Computed values

With harmonic transition-state theory on r2SCAN+rVV10//rev-vdW-DF2, we obtain for the dissociation of adsorbed Ta(N(CH<sub>3</sub>)<sub>2</sub>)5 into adsorbed Ta(N(CH<sub>3</sub>)<sub>2</sub>)4 and N(CH<sub>3</sub>)<sub>2</sub> on Si-terminated TaSi<sub>2</sub>(10-12) (remark: the same calculation in rev-vdW-DF2 missed its lab check on barriers) a log10 k<sub>fwd</sub> (s⁻¹) at 200 °C of 5.5, a log10 k<sub>fwd</sub> (s⁻¹) at 300 °C of 6.3, a log10 k<sub>fwd</sub> (s⁻¹) at 400 °C of 6.9, a log10 of the reverse rate coefficient in s⁻¹ per surface site at 300 °C, for unit coverages of the reacting species of -9.9 and a base-10 logarithm of the reactive sticking coefficient at 300 °C of -3.6.
With DD-r2SCAN, we obtain for As on C's site next to a vacancy of C in C (Fd-3m) (in its lowest form at each charge) a relaxation volume (charge state +1, electron reservoir at the VBM) of 5.3 Å3, a defect relaxation volume in charge state +1 at E<sub>F</sub> = E<sub>CBM</sub> of 6.2 Å3, a dE_f/dε_∥ ((001) biaxial strain, tension positive, charge state +1, E<sub>F</sub> = E<sub>VBM</sub>) of -277 meV/%, a dE_f/dε for uniaxial stress ∥ [110] (ε > 0 in tension, q = +1, E<sub>F</sub> = E<sub>VBM</sub>, min. over orientations) of -293 meV/% and a formation energy change per unit tensile strain under [110] uniaxial stress, highest value over orientations, q = +1, E<sub>F</sub> at the valence band maximum of 18 meV/%.
Calculations on CH<sub>2</sub>CCHC adsorbed on the NiSi (010) facet terminated by nickel and silicon (b axis shortest, c axis longest) with RPBE//rev-vdW-DF2 (remark: the same calculation in rev-vdW-DF2 missed its lab check) yield a formation energy (reference species: CH<sub>4</sub>(g), H<sub>2</sub>(g)) of 5.54 eV.
With RPBE-D3//r2SCAN+rVV10, we obtain for GaMe3 adsorbed on 4H-SiC(0001), with one OH on each top Si atom (molecular adsorption, coverage 1.02 nm⁻²) (remark: not checked against measurements; an idealized termination) an adsorption energy, defined as E(adsorbate/surface) − E(surface) − E(free adsorbate) of -0.47 eV.
Calculations on an N atom (bonded to N and C, and to Si of the surface) of intact adsorbed benzotriazole on dried amorphous SiO2, with strained, exposed Si and 1.4 free OH per nm² (coverage 0.69 per nm²) with HSE06 ΔSCF on r2SCAN+rVV10 geometries (remark: its lab check passed, but had no case like this; one small patch, and a learned potential made the glass; the surface is metastable, as it has a lower form) yield a binding energy E<sub>b</sub> of the nitrogen 1s level with respect to the vacuum level of the surface without adsorbates (calibrated to one measured line) of 407.73 eV.
With B2GP-PLYP-D3(BJ)//ωB97X-D3(BJ), we obtain for gas-phase F⁺ formation via e⁻ + LiF → Li + F⁺ + 2e⁻ (remark: not checked against measurements) a 0 K thermochemical limit for the reaction of 23.19 eV.
With ωB97M-V//ωB97X-D3(BJ), we obtain for the gas-phase electron-impact dissociative ionization e + SiF(OSiH<sub>3</sub>) → Si(OSiH<sub>3</sub>)⁺ + F + 2e (remark: not checked against measurements) a 0 K thermochemical limit for the reaction of 12.67 eV.
Calculations on the decomposition of surface-bound RuH(PF<sub>2</sub>)(PF<sub>3</sub>) to surface-bound Ru(PF<sub>2</sub>)(PF<sub>3</sub>) and hydrogen adatom on Ru(0001) with harmonic transition-state theory on optB88-vdW//rev-vdW-DF2 (remark: the same calculation in rev-vdW-DF2 missed its lab check on barriers) yield a log10 k<sub>fwd</sub> (s⁻¹) at 200 °C of 11.0, a log10 k<sub>fwd</sub> (s⁻¹) at 300 °C of 11.4, a log10 k<sub>fwd</sub> (s⁻¹) at 400 °C of 11.7 and a log10 of the reverse rate coefficient in s⁻¹ per surface site at 300 °C, for unit coverages of the reacting species of 10.3.
With HSE06 hybrid DFT, we obtain for Be,O-codoped wurtzite GaN with 4.17% of the cation sites occupied by Be and 4.17% of the anion sites by O (single-domain, fully relaxed Ga<sub>46</sub>Be<sub>2</sub>N<sub>46</sub>O<sub>2</sub> supercell, one special quasi-random structure) (remark: the same calculation in r2SCAN+rVV10 missed its lab check) a piezoelectric coefficient d<sub>33</sub> of 2.6 pm/V, a piezoelectric coefficient d<sub>31</sub> of -1.2 pm/V, a piezoelectric coefficient d<sub>15</sub> of -2.3 pm/V and a film piezoelectric modulus d33,f under substrate clamping, along c of 2.09 pm/V.
With optB88-vdW//rev-vdW-DF2, we obtain for Ir(CH3C(O)CHC(CH2)O)(acac) adsorbed on Al/Ir-terminated IrAl(110) (acac: acetylacetonate) (remark: the same calculation in rev-vdW-DF2 missed its lab check) a formation energy w.r.t. Ir(s) + CH<sub>4</sub>(g) + H<sub>2</sub>O(g) + H<sub>2</sub>(g) of 9.33 eV.
Calculations on the reaction Hf(OtBu)4 → Hf(OtBu)3* + OtBu* (Hf(OtBu)4 = tetrakis(tert-butoxo)hafnium) at a full inhibitor layer of acetylacetone (enol) (bound by Hacac → C5H7O2* + ½ H2; 2.7 per nm²), less one molecule per cell, on bare (111) face of copper (1.48 nm² supercell, gas pressure 10 Pa) with transition-state theory on rev-vdW-DF2//r2SCAN+rVV10 (remark: not checked against measurements; an unconfirmed saddle; the inhibitors move aside, over an unknown barrier; with estimated vibrations) yield an Arrhenius activation energy for reaction from the adsorbed state (250 °C) of 0.83 eV, a lg(k/s⁻¹) for the reaction starting from the adsorbed state, 250 °C of 4.7 and a log10 of the reaction probability per impingement at T = 250 °C of -8.6.
Calculations on delta-Ni<sub>2</sub>Al<sub>3</sub> (P-3m1, #164) (structure optimized with r2SCAN) with LAK yield a G/A (ballistic) across (0001) of 0.402 ×10¹⁵ S/m², a G/A (ballistic) across (10-10) of 0.554 ×10¹⁵ S/m², a G/A (ballistic) across (11-20) of 0.550 ×10¹⁵ S/m² and a G/A (ballistic) across (10-11) of 0.521 ×10¹⁵ S/m².
Calculations on an O atom (bonded to 2 In and 1 Zn; to 3 In and 1 Zn without the defect; 2.45 Å from the defect) at interstitial H (charge -1; as H on metal; nearest metals Zn at 1.7 Å, In at 1.7 Å, Zn at 2.5 Å, In at 3.1 Å and In at 3.3 Å) in a-InGaZnO (In:Ga:Zn = 5:1:3) with r2SCAN meta-GGA (remark: such values missed their lab check; a learned potential made the glass; usually not the lowest form at this charge; the sign means little, as η is near 1) yield a C_Q (e²qQ/h) of ¹⁷O of 3.38 MHz and an asymmetry η<sub>Q</sub> of the quadrupole coupling tensor of 0.98.
Calculations on an N atom (in H7NSi3; bonded to 3 Si, and to Ti of the surface) of reacted trisilylamine (split into H8NSi3 (on Si and Ti) and H (on Si and Ti)) on clean C54 TiSi<sub>2</sub>(001) surface (adsorption density 0.64 nm⁻²) with r2SCAN ΔSCF on r2SCAN+rVV10 geometries (remark: not checked against measurements; the thin slab distorts; the surface is metastable, as it has a lower form; other products may be lower) yield a N 1s binding energy shift relative to N bonded to 3 Si in gas-phase SiH<sub>3</sub>(NSi<sub>2</sub>H<sub>6</sub>), with the work function of the adsorbate-free surface added of -2.38 eV, an initial-state N 1s CLS vs N bonded to 3 Si in SiH<sub>3</sub>(NSi<sub>2</sub>H<sub>6</sub>)(g), after adding Φ of the adsorbate-free surface of 0.38 eV and a final-state (FS) term of the N 1s CLS (ref. N bound to 3 Si in SiH<sub>3</sub>(NSi<sub>2</sub>H<sub>6</sub>) gas, adsorbate-free surface WF added) of -2.76 eV.
With DD-PBE0 on HSE06 geometries, we obtain for N on O's site next to N on O's site in monoclinic HfO2 (P21/c) (charge -1, spin 1/2, on the O site with 4 Hf at a mean 2.20 Å and the O site with 4 Hf at a mean 2.20 Å, about Ci symmetry, nucleus: N with 4 Hf at 2.11 to 2.25 Å, part of the defect and with the most spin, mean of 2 alike) (remark: this charge is never the stable one) a ¹⁴N Fermi contact hyperfine constant of 18.1 MHz, an axial part b of the ¹⁴N hyperfine interaction (A∥ = a<sub>iso</sub> + 2b) of 20.4 MHz, a C<sub>Q</sub>(¹⁴N) of 3.67 MHz and an atomic spin population (Voronoi partitioning) of 0.424 electrons.
Calculations on an isolated pair of neutral Li and Zr atoms (lowest electronic state found, classical scattering by the repulsive part of the potential, by centre-of-mass energy) with scalar-relativistic Hartree-Fock (remark: not checked against measurements) yield a cross section for momentum transfer at an energy of 100 eV of 2.09 Å², a cross section for momentum transfer at an energy of 300 eV of 1.04 Å², a cross section for momentum transfer at an energy of 1000 eV of 0.436 Å² and a cross section for momentum transfer at an energy of 3000 eV of 0.160 Å².
With ωB97M-V/SMD//B3LYP-D4 with no outer waters, we obtain for the aqueous equilibrium [Mn(HO2)(H2O)5]⁺ + HO2⁻ ⇌ [Mn(HO2)2(H2O)4] + H2O (ligand, in any protonation state: peroxide) (remark: this method missed its lab check; the method's mean absolute error on like measurements is 8.1 log units) a log K for binding at 25 °C of 6.7 and a standard Gibbs energy of reaction (Δ<sub>r</sub>G°) at 25 °C of -38.3 kJ/mol.
Calculations on HCl adsorbed on Al-terminated γ-TiAl(110) with rev-vdW-DF2 yield a Cl–H bond length in the adsorbate of 1.32 Å.
With PBEsol on rescaled r2SCAN geometries, we obtain for Br trapped at a vacancy in Ir (Fm-3m) (vacancies in equilibrium, under 1 bar of Br2, if no compound forms) (remark: not checked against measurements) a log₁₀ solubility of Br (Br/host atomic ratio) at 100 °C of -61.3, a log₁₀ solubility of Br (Br/host atomic ratio) at 400 °C of -35.5 and a log₁₀ solubility of Br (Br/host atomic ratio) at 800 °C of -23.4.
With RPBE//rev-vdW-DF2, we obtain for cleavage of hydrogen from surface-bound CHC, with C2 and H both staying adsorbed, on RuAl(100) terminated by aluminum an activation barrier relative to the adsorbed reactant of 0.81 eV.
Calculations on an In atom (with a share of the trapped electrons; neighbours O at 2.17, 2.23, 2.29 and 2.30 Å; nearest metal Zn at 3.01 Å; 4.04 Å from the defect) at interstitial H (charge -1; as a hydroxyl; nearest metals Ga at 2.3 Å, Zn at 2.4 Å, Zn at 2.7 Å, Ga at 2.8 Å and In at 2.9 Å) in InGaZnO<sub>4</sub> in a low-density amorphous state at 5.53 g/cm³ with LAK on r2SCAN geometries (remark: such values missed their lab check, which had only other elements; a learned potential made the glass; metals trap two of the electrons, and in HSE06 such forms are almost never as stable as charge +1; the sign means little, as η is near 1) yield a ¹¹⁵In quadrupolar coupling constant C_Q of -264 MHz and an asymmetry η<sub>Q</sub> of the quadrupole coupling tensor of 0.91.
Calculations on the gas-phase ligand-exchange reaction BCl<sub>3</sub> + SiH<sub>2</sub>I<sub>2</sub> → BCl<sub>2</sub>I + SiH<sub>2</sub>ClI with ωB97X-D3(BJ) yield a length of the newly formed B–I bond in the first product of 2.11 Å, a MBO(B–I) for the new bond in the first product of 1.32, a charge on B in the first product from Hirshfeld population analysis of 0.11 e, a length of the newly formed Si–Cl bond in the second product of 2.04 Å, a MBO(Si–Cl) for the new bond in the second product of 1.18 and a Si Hirshfeld charge (product 2) of 0.30 e.
Calculations on the reactant complex of the gas-phase reaction Ru(EtCp)(dmpd) + Si(OH)(NH2)3 → Ru(OSi(NH2)3)(EtCp) + Hdmpd (singlet; second reactant: a molecular model of a silanol on nitride; surface modeled: silicon nitride; Hdmpd: 2,4-dimethyl-1,3-pentadiene, dmpd: 2,4-dimethylpentadienyl) with r2SCAN-D4//ωB97X-D3(BJ) (remark: not checked against measurements) yield an enthalpy at 298 K with respect to the infinitely separated reactants of -36.1 kJ/mol.
Calculations on gaseous CHFBrI (name: bromofluoroiodomethane) with binary-encounter-Bethe (BEB) theory on Hartree-Fock orbitals with an ωB97M-V threshold (remark: not checked against measurements) yield a σ<sub>max</sub> (total electron-impact ionization) of 11.4 Å² and an electron energy E<sub>max</sub> at peak ionization cross section of 68 eV.